crystal  symmetry  functional  ΔEf [eV per atom]
SrCaMgP2  Cmc2_1  PET-MAD-S 1.6 (machine-learned potential)  -1.27